Simulation summary

compound & functional & remark & result \\
\hline
LaCuO$_{2}$(01$\bar{1}$2) [R$\bar{3}$m]/scandium chloride (0001) [R$\bar{3}$] interface & r²SCAN+rVV10 & - & work of separation 0.31 J/m²; shortest distance across 3.36 Å; interface dipole -0.28 eV \\
SrZn$_{2}$P$_{2}$(0001) [P$\bar{3}$m1]/K$_{2}$Pt(111) [Fm$\bar{3}$m] interface & r²SCAN+rVV10 & - & work of separation 0.58 J/m²; shortest distance across 2.58 Å; interface dipole 2.48 eV \\
WB2 on 6H-SiC(000-1) & r2SCAN & - & interface energy 1.19 J/m² \\
largely disordered AlZr deposited on alumina, with 4.5 O/nm² at the interface & r2SCAN & a learned potential made the glass; this method failed its lab check & effective work function 3.725 eV \\
crystalline Os$_{3}$Nb deposited on alumina, with 2 O/nm² at the interface & r²SCAN with HSE06 band edges & a learned potential made the glass; doubtful & hole barrier 3.779 eV \\
SrMg$_{2}$As$_{2}$(0001) [P$\bar{3}$m1]/Ga$_{2}$AsP(100) [P$\bar{4}$m2] [zincblende (110)] interface & r²SCAN+rVV10 & - & work of separation 0.87 J/m²; shortest distance across 2.46 Å; interface dipole -1.38 eV \\
antimony trisulfide (100) [Pnma]/boron phosphide (110) [F$\bar{4}$3m] interface & r²SCAN+rVV10 with HSE06 band edges & - & valence offset (film less substrate) -0.03 eV; conduction offset (film less substrate) -0.19 eV \\
Hf3Zr on amorphous HfSiO4 & r²SCAN with HSE06 band edges & a learned potential made the glass; doubtful & hole barrier 4.683 eV \\